DFT results

amorphous SiO2 slab bearing 4.1 OH per square nanometer of surface, band of the scissor of CH2 bonded to two C (mixed with the antisymmetric deformation of CH3 bonded to C; one mode per cell) at the reacting site before the step O-H* + O-Si(nPr)Cl2* → (O)2Si(nPr)Cl* + HCl (earlier: Si(nPr)Cl3 binds at O-H and loses Cl as HCl), supercell cross-section 1.5 nm² by r2SCAN+rVV10 (remark: such values missed their lab check in r2SCAN+rVV10; one small patch, and a learned potential made the glass) => ν̃_harm 1475 1/cm